1. surface-bound MoO$_2$Cl on silicon-terminated tetragonal MoSi$_2$(112): RPBE//rev-vdW-DF2 (remark: the same calculation in rev-vdW-DF2 missed its lab check on binding energies; the surface itself rearranges) adsorption Gibbs free energy ΔG$_{ads}$(T, p) at T = 200 °C and p = 10 Pa, harmonic approximation -2.05 eV, adsorption Gibbs free energy ΔG$_{ads}$(T, p) at T = 300 °C and p = 10 Pa, harmonic approximation -1.75 eV, adsorption Gibbs free energy ΔG$_{ads}$(T, p) at T = 400 °C and p = 10 Pa, harmonic approximation -1.46 eV
2. HCOOH adsorbed on Mo(321): optB88-vdW//rev-vdW-DF2 (remark: the same calculation in rev-vdW-DF2 missed its lab check on binding energies) adsorption Gibbs free energy ΔG$_{ads}$(T, p) at T = 200 °C and p = 10 Pa, harmonic approximation -0.49 eV, adsorption Gibbs free energy ΔG$_{ads}$(T, p) at T = 300 °C and p = 10 Pa, harmonic approximation -0.22 eV, adsorption Gibbs free energy ΔG$_{ads}$(T, p) at T = 400 °C and p = 10 Pa, harmonic approximation 0.03 eV
3. cod adsorbed on Ru(0001), cod: 1,5-cyclooctadiene: rev-vdW-DF2 (remark: this method missed its lab check on binding energies) adsorption Gibbs free energy ΔG$_{ads}$(T, p) at T = 200 °C and p = 10 Pa, harmonic approximation -1.05 eV, adsorption Gibbs free energy ΔG$_{ads}$(T, p) at T = 300 °C and p = 10 Pa, harmonic approximation -0.75 eV, adsorption Gibbs free energy ΔG$_{ads}$(T, p) at T = 400 °C and p = 10 Pa, harmonic approximation -0.44 eV
4. (CH3)2NNH2 on W(110): optB88-vdW//rev-vdW-DF2 (remark: the same calculation in rev-vdW-DF2 missed its lab check on binding energies) adsorption Gibbs free energy ΔG$_{ads}$(T, p) at T = 200 °C and p = 10 Pa, harmonic approximation -0.49 eV, adsorption Gibbs free energy ΔG$_{ads}$(T, p) at T = 300 °C and p = 10 Pa, harmonic approximation -0.21 eV, adsorption Gibbs free energy ΔG$_{ads}$(T, p) at T = 400 °C and p = 10 Pa, harmonic approximation 0.06 eV
5. Rh(111) with adsorbed AlF$_3$: rev-vdW-DF2 (remark: this method missed its lab check on binding energies) adsorption Gibbs free energy ΔG$_{ads}$(T, p) at T = 200 °C and p = 10 Pa, harmonic approximation -0.07 eV, adsorption Gibbs free energy ΔG$_{ads}$(T, p) at T = 300 °C and p = 10 Pa, harmonic approximation 0.17 eV, adsorption Gibbs free energy ΔG$_{ads}$(T, p) at T = 400 °C and p = 10 Pa, harmonic approximation 0.40 eV
6. CpH adsorbed on Al-terminated θ-CuAl2(001): optB88-vdW//rev-vdW-DF2 (remark: the same calculation in rev-vdW-DF2 missed its lab check on binding energies) adsorption Gibbs free energy ΔG$_{ads}$(T, p) at T = 200 °C and p = 10 Pa, harmonic approximation -0.21 eV, adsorption Gibbs free energy ΔG$_{ads}$(T, p) at T = 300 °C and p = 10 Pa, harmonic approximation 0.07 eV, adsorption Gibbs free energy ΔG$_{ads}$(T, p) at T = 400 °C and p = 10 Pa, harmonic approximation 0.34 eV
7. Ru(dmbd)(CO)3 adsorbed on Al-terminated RuAl(100), dmbd: 2,3-dimethylbutadiene: r2SCAN+rVV10//rev-vdW-DF2 (remark: the same calculation in rev-vdW-DF2 missed its lab check on binding energies) adsorption Gibbs free energy ΔG$_{ads}$(T, p) at T = 200 °C and p = 10 Pa, harmonic approximation 0.29 eV, adsorption Gibbs free energy ΔG$_{ads}$(T, p) at T = 300 °C and p = 10 Pa, harmonic approximation 0.61 eV, adsorption Gibbs free energy ΔG$_{ads}$(T, p) at T = 400 °C and p = 10 Pa, harmonic approximation 0.93 eV
8. Ir(211) with adsorbed CH$_2$CO: rev-vdW-DF2 (remark: this method missed its lab check on binding energies) adsorption Gibbs free energy ΔG$_{ads}$(T, p) at T = 200 °C and p = 10 Pa, harmonic approximation -0.96 eV, adsorption Gibbs free energy ΔG$_{ads}$(T, p) at T = 300 °C and p = 10 Pa, harmonic approximation -0.71 eV, adsorption Gibbs free energy ΔG$_{ads}$(T, p) at T = 400 °C and p = 10 Pa, harmonic approximation -0.46 eV
9. SiH$_3$CH$_3$ adsorbate on the Ni/Si-terminated NiSi(111) facet: optB88-vdW//rev-vdW-DF2 (remark: the same calculation in rev-vdW-DF2 missed its lab check on binding energies) adsorption Gibbs free energy ΔG$_{ads}$(T, p) at T = 200 °C and p = 10 Pa, harmonic approximation 0.62 eV, adsorption Gibbs free energy ΔG$_{ads}$(T, p) at T = 300 °C and p = 10 Pa, harmonic approximation 0.83 eV, adsorption Gibbs free energy ΔG$_{ads}$(T, p) at T = 400 °C and p = 10 Pa, harmonic approximation 1.04 eV
10. N$_2$H$_4$* on the N-terminated ε-TaN(10$\bar{1}$1) surface: optB88-vdW//rev-vdW-DF2 (remark: the same calculation in rev-vdW-DF2 missed its lab check on binding energies) adsorption Gibbs free energy ΔG$_{ads}$(T, p) at T = 200 °C and p = 10 Pa, harmonic approximation -0.73 eV, adsorption Gibbs free energy ΔG$_{ads}$(T, p) at T = 300 °C and p = 10 Pa, harmonic approximation -0.47 eV, adsorption Gibbs free energy ΔG$_{ads}$(T, p) at T = 400 °C and p = 10 Pa, harmonic approximation -0.20 eV